{"compound": "reduced-density amorphous InGaZnO₄ (ρ = 4.75 g cm⁻³)", "system": "O atom (bonded to 3 In; 3.38 Å from the defect) at interstitial H (charge +1; as a hydroxyl; nearest metals In at 2.7 Å, In at 2.8 Å, Zn at 2.9 Å, In at 3.2 Å and In at 3.6 Å)", "method": "HSE06 on r2SCAN geometries", "remark": "such values missed their lab check; a learned potential made the glass; includes a lasting rearrangement of the glass; the sign means little, as η is near 1", "C_Q(¹⁷O) [MHz]": -4.06}